First-principles data

N DB with two Si back bonds near the Si$_3$N$_4$/(001) Si interface, 4.1 Å into the amorphous Si3N4 from interface 2, total charge 0, reaction: N• + H2 → N-H + H by HISS (remark: one path at one site in one model; the H2 is bound to the site; the released atom ends up bonded, not free; a doubtful saddle; no saddle lies above both ends; a carrier stays in the bands, so the reacting atoms have another charge; not checked against measurements) → back-reaction barrier, E$_b$,rev 0.91 eV
the reaction CH2CHCH2* → CH2CCH2* + H* on Si-terminated NiSi2(111) by RPBE//rev-vdW-DF2 → E$_a$ from the adsorbed reactant 1.42 eV
perovskite SrTiO$_3$:Mg,Nb (1 Mg_Ti + 2 Nb_Ti per 8 f.u.), stress-free P1 cell, most stable ordering found, pseudocubic frame with a ≤ b ≤ c by DFT-PBEsol (remark: the same calculation in r2SCAN+rVV10 missed its lab check; the cell is polar, so this may be a frozen ferroelectric's response; its symmetry isn't settled; omits the quantum motion that keeps real SrTiO3 non-polar) → soft TO mode frequency for E ∥ a 27 cm⁻¹, frequency of the soft mode polarized along b 69 cm⁻¹, frequency of the c-polarised soft phonon 119 cm⁻¹, relative weight of the soft mode in the phonon part of the permittivity (E ∥ a) 0.12, soft-mode fraction of the ionic dielectric tensor component ε$_{ion}$,bb 0.60, fraction of the c-axis ionic permittivity due to the soft mode 0.15
hydroxylated hexagonal La$_2$O$_3$(0001) with a surface OH concentration of 10.0 × 10¹⁴ cm⁻², reaction O-HfCl3* + H2O → O-HfCl2(OH)* + HCl (co-reactant's ligand exchange; following O-H* + HfCl4 → O-HfCl3* + HCl; the grafted Hf is bonded to one O and two OH of the surface), periodic surface cell, 1.20 nm² by RPBE//r2SCAN+rVV10 (remark: not checked against measurements) → E$_{ads}$ before reaction (negative = bound) -0.39 eV, E(separated products) − E(separated reactants) 0.52 eV, energy of reaction from isolated reactants to adsorbed products, before any product desorbs 0.45 eV, E$_{des}$ (product) 0.07 eV
SiH3N(CH3)2 adsorbed on Si-terminated hexagonal MoSi2(10-11) by detailed balance with unit sticking on r2SCAN+rVV10//rev-vdW-DF2 (remark: the same calculation in rev-vdW-DF2 missed its lab check on binding energies) → log10 k$_{des}$ (s⁻¹) at 200 °C 10.3, log10 k$_{des}$ (s⁻¹) at 300 °C 11.5, log10 k$_{des}$ (s⁻¹) at 400 °C 12.3
octafluorocyclobutane adsorbed on bare θ-TaN(0001), ending in Ta, 1.12 intact molecules per nm² by r2SCAN+rVV10 (remark: this method missed its lab check; the surface is metastable, as it has a lower form; at best metastable, as a reacted form is lower in r2SCAN+rVV10) → E$_{ads}$ (negative for stable adsorption) -0.37 eV
reaction C2H2* → 2 CH* on Al-terminated γ-TiAl(110) by r2SCAN+rVV10//rev-vdW-DF2 (remark: the same calculation in rev-vdW-DF2 missed its lab check; the slab's lower magnetic state isn't used) → E$_a$ from the adsorbed reactant 0.35 eV, E$_{TS}$ − E(gas-phase reactant) -2.50 eV
In-Ga-Zn oxide (amorphous, 4:2:3 metal atomic ratio), O atom (bonded to 3 In; 3.17 Å from the defect) at an O vacancy (charge 0; the missing O was bonded to 3 In; nearest metals In at 1.5 Å, In at 2.1 Å, In at 2.5 Å, Zn at 2.8 Å and Zn at 3.3 Å) by LAK on r2SCAN geometries (remark: such values missed their lab check; a learned potential made the glass; the sign means little, as η is near 1) → C_Q(¹⁷O) 3.29 MHz
amorphous Si$_3$N$_4$ film surface with NH$_2$ and NH site densities of 4.3 and 4.3 nm⁻², respectively, reaction RuO4 → RuO4* (in which the surface's Si-N bond parts) at a full inhibitor layer of CF3COOH (bound by CF3COOH + NH2* → C2O2F3* + NH3; 3.4 per nm²), 10 Pa gas pressure, 1.16 nm² cell by transition-state theory on optB88-vdW//r2SCAN+rVV10 (remark: not checked against measurements; from a constrained structure, not a true saddle; its edge-sharing tetrahedra may be unusually reactive; one patch of a glass that a learned potential made; the slab has a lower form; with estimated vibrations) → Arrhenius activation energy E$_a$ with the adsorbed state as initial state, T = 250 °C 3.70 eV, base-10 logarithm of the unimolecular rate constant from the adsorbed state in s⁻¹ at 250 °C -23.3, log10 of the reaction probability per impingement at T = 250 °C -33.7
wurtzite CoO(0001) with 5.7 bridging OH per nm² (a model of cobalt's native oxide), reaction O-H* + Ru(tmm)(CO)3 → O-Ru(CO)3(tmm·H)* (Ru(tmm)(CO)3 = tricarbonyl(trimethylenemethane)ruthenium) at a full inhibitor layer of acetic acid (bound by AcOH + OH* → C2H3O2* + H2O; 5.7 per nm²), less one molecule per cell,, 1.40 nm² cell, gas at 10 Pa by transition-state theory on rev-vdW-DF2//r2SCAN+rVV10 (remark: not checked against measurements; a higher saddle may lie on the way; an unconfirmed saddle; other bonds change too; this method nearly closes the oxide's gap; with estimated vibrations) → log10 of the net rate per site in s⁻¹ at 150 °C, ignoring competing reactions -13.5, log10 of the net rate per site in s⁻¹ at 250 °C, ignoring competing reactions -11.1, log10 of the net rate per site in s⁻¹ at 350 °C, ignoring competing reactions -9.5
amorphous In-Ga-Zn oxide (In:Ga:Zn = 2:1:2), O atom (bonded to 1 In and 3 Zn; 3.57 Å from the defect) at an O vacancy (charge +2; the missing O was bonded to 1 Ga and 3 Zn; nearest metals Ga at 2.1 Å, Zn at 2.2 Å, Zn at 2.3 Å, Zn at 2.7 Å and Zn at 3.2 Å) by DFT-r2SCAN (remark: such values missed their lab check; a learned potential made the glass; includes a lasting rearrangement of the glass) → C_Q(¹⁷O) -2.33 MHz, asymmetry parameter of the nuclear quadrupole interaction 0.50
AlMe2(OiPr) adsorbed on α-cristobalite SiO2(101) with 4.9 single silanols per nm², coverage 0.61 per nm², intact by HSE06-D3//r2SCAN+rVV10 (remark: the same calculation in r2SCAN+rVV10 missed its lab check; counts from the monomer, though the vapour can be largely dimers) → E$_{ads}$ (negative for stable adsorption) -1.64 eV
chlorine-passivated germanium (001) surface with 2×1 periodicity, reaction GeH4(g) + Cl* → H* + GeH3Cl(g) (exchange with a surface group; the two bonds swap partners) at a surface Ge atom, periodic surface cell, 2.56 nm² by transition-state theory on ωB97M-V//r2SCAN+rVV10 with a CCSD(T) cluster correction (remark: not checked against measurements) → log rate (base 10, s⁻¹ per free site) with the gas at 1 Torr as the initial state, at 300 °C -8.1, log rate (base 10, s⁻¹ per free site) with the gas at 1 Torr as the initial state, at 400 °C -6.5, log rate (base 10, s⁻¹ per free site) with the gas at 1 Torr as the initial state, at 500 °C -5.2
dissociative (e,2e) reaction of gas-phase CH$_2$FCH$_2$ leading to neutral C$_2$H$_3$F and the H⁺ ion, parent molecule: 2-fluoroethyl radical by r2SCAN-D4//ωB97X-D3(BJ) (remark: not checked against measurements) → 0 K thermochemical limit for the reaction 15.15 eV
bare Si(001)-2×1, band of the rock of SiH3 bonded to C (mixed with the motion of the slab's own bonds; skeletal bend at C bonded to four Si; the lower in wavenumber of 2 such; one mode per cell) at the reacting site after the step SiH4(g) → SiH3* + H* (at the two atoms of one dimer (bare Si and bare C)), supercell cross-section 2.4 nm² by DFT-PBEsol (remark: the product may have lower forms) → harm. freq. 522 cm⁻¹
elementary step CH$_3$CH$_2$CH* + * → CH$_3$CH$_2$C* + H* on Ru(0001) by harmonic transition-state theory on rev-vdW-DF2 (remark: this method missed its lab check on barriers) → log₁₀ of the forward rate constant k$_f$ (s⁻¹) at 200 °C 13.0, log₁₀ of the forward rate constant k$_f$ (s⁻¹) at 300 °C 13.1, log₁₀ of the forward rate constant k$_f$ (s⁻¹) at 400 °C 13.1, log10 of the backward rate constant in site⁻¹ s⁻¹ at 300 °C and unit coverages 6.4
missing O atom with H added, near the boundary of amorphous HfO$_2$ on amorphous InGaZnO$_4$, z = 1.9 Å into amorphous HfO$_2$, with z = 0 at interface 1 by DFT-r2SCAN (remark: one site in one model; one charge is only metastable; the passivant doesn't stay bonded at the defect; includes a wider rearrangement of the stack; the same calculation in HSE06 missed its lab check) → +3/+1 CTL referenced to the VBM of amorphous InGaZnO$_4$ 2.97 eV
CrF$_3$⁻ + F dissociation channel of electron attachment to an isolated CrF$_4$ molecule by CCSD(T)//ωB97X-D3(BJ) (remark: not checked against measurements; some of this molecule's thresholds have a large triples correction) → 0 K thermochemical limit for the reaction 1.38 eV
wurtzite GaN (P63mc), Bi on Ga's site, neutral, 1e20 defects/cm³, 300 K, relaxation-time approximation by PBEsol (partly with r2SCAN force constants) + T-matrix and Boltzmann transport (remark: the same calculation in r2SCAN missed its lab check) → phonon frequency at 50% thermal conductivity accumulation 4.0 THz, phonon MFP at 50% thermal conductivity accumulation 110 nm
missing O atom with N added, near the boundary of amorphous Al$_2$O$_3$ on amorphous InGa$_3$Zn$_2$O$_8$, z = 0.3 Å into amorphous InGa$_3$Zn$_2$O$_8$, with z = 0 at interface 1 by DFT-HSE06 (remark: one site in one model; this method missed its lab check) → isotropic 14N hyperfine splitting constant of the atom bearing the most spin density, in the 0 charge state 28.6 MHz
cyclo[CCHCHCHCH]* → CHCHCHCCH* on Al-terminated RuAl(100) by optB88-vdW//rev-vdW-DF2 (remark: not checked against measurements) → reaction energy E$_{rxn}$, non-interacting separate adsorbates 0.73 eV
In-Ga-Zn oxide (amorphous, 3:1:1 metal atomic ratio), In atom (bonded to 6 O and 1 H; to 7 O without the defect; 2.17 Å from the defect) at interstitial H (charge -1; as H on metal; nearest metals In at 1.8 Å, In at 2.2 Å, Ga at 2.6 Å, In at 2.8 Å and In at 3.4 Å) by LAK on r2SCAN geometries (remark: such values missed their lab check, which had only other elements; a learned potential made the glass; usually not the lowest form at this charge; includes a lasting rearrangement of the glass) → ¹¹⁵In NQCC (C_Q) -316 MHz
initially bare TiN(100), then modified (N replaced by 2 O: 5.6 per nm²), recoil ejection of O from the surface, outward normal impulse on the oxygen atom, bound to the surface via 2 titanium neighbors and recessed 0.02 Å from the highest atom, 0.71 nm² simulation cell at 0 K by DFT-r2SCAN → mean length of its O-Ti bonds to the surface (before the kick) 1.86 Å, Bader partial charge on the recoil oxygen atom before it is kicked -1.05 e, average Bader charge on the bonded Ti neighbours prior to recoil 2.08 e
the gas-phase dissociation Y(NH2)3⁻ → Y(NH2)2⁻ + NH2 by ωB97M-V//ωB97X-D3(BJ) (remark: not checked against measurements) → dissociation energy at 0 K 3.60 eV
substitutional N at the O site in a-InGaZnO with In:Ga:Zn = 2:1:1, charge 0, with N bonded to Zn at 1.90 Å, Zn at 1.92 Å, In at 2.10 Å, In at 2.15 Å by DFT-r2SCAN (remark: a learned potential made the glass) → AIM charge q(N) of that atom -1.25 e
gaseous Ga(vinyl)⁻, doublet, anion of: vinylgallium by ωB97X-D3(BJ) (remark: more diffuse functions might bind the anion more; the ion is at best metastable) → ZPE correction 1.065 eV, lowest normal-mode frequency (harmonic) 167 cm⁻¹, largest harmonic wavenumber 3128 cm⁻¹
elementary step SiH(CH$_3$)$_2$* + * → Si(CH$_3$)$_2$* + H* on Ni(111) by RPBE//rev-vdW-DF2 → E$_a$ from the adsorbed reactant 0.02 eV
the aqueous conversion of [Cd(C3H2O4)(H2O)6] (distorted capped trigonal prismatic, singlet, ligand bound by 1 carboxyl O) to [Cd(C3H2O4)(H2O)5] (octahedral, singlet, ligand bound by 1 carboxyl O), balanced by liquid water; ligand, in any protonation state: malonate by ωB97M-V/SMD//B3LYP-D4 with no outer waters (remark: not checked against measurements) → standard ΔG at 25 °C -8.3 kJ mol⁻¹
orthorhombic CaCuIn$_2$ (Cmcm, No. 63), DFT-r2SCAN optimised structure, a$_0$ < c$_0$ < b$_0$ by DFT-r2SCAN → Fermi velocity averaged over the Fermi surface 8.26 ×10⁵ m/s
bare Rh(111), C atom (bonded to 3 H and Si; C-Si 1.89 Å) of intact adsorbed SiMe3(NHSiMe3), coverage 1.01 per nm² by PBEsol ΔSCF on r2SCAN+rVV10 geometries (remark: its lab check passed, but had no case like this; at best metastable, as a reacted form is lower) → C 1s core-electron binding energy (CEBE) from E$_F$ on a scale anchored to one measured line 283.25 eV
gas-phase reaction CF3 → CF2 + F by a collision-limit estimate on PBE0-D3(BJ) (remark: not checked against measurements) → upper limit of log10 k∞ (k∞ in s⁻¹) at 200 °C -24.5, upper limit of log10 k∞ (k∞ in s⁻¹) at 300 °C -17.2, upper limit of log10 k∞ (k∞ in s⁻¹) at 400 °C -12.2
surface reaction AlF(ads) → Al(ads) + F(ads) on Al/Ni-terminated NiAl(110) by optB88-vdW//rev-vdW-DF2 (remark: the same calculation in rev-vdW-DF2 missed its lab check) → E$_a$ from the adsorbed reactant 1.24 eV, E$_{TS}$ − E(gas-phase reactant) -0.85 eV